1. MgZn$_2$S$_3$ (Cmc2$_1$), T = 300 K: r²SCAN lattice component of thermal conductivity (κ$_l$) 16 W m⁻¹ K⁻¹, isotope-pure lattice thermal conductivity (LTC) 16 W m⁻¹ K⁻¹, phonon thermal conductivity κ$_{ph}$ in grains of size 100 nm 5.7 W m⁻¹ K⁻¹, lattice thermal diffusivity α$_L$ 8.7 mm²/s, volumetric heat capacity at constant volume 1.80 MJ/(m³ K), heat-capacity-weighted mean anharmonic linewidth relative to frequency (%) 1.3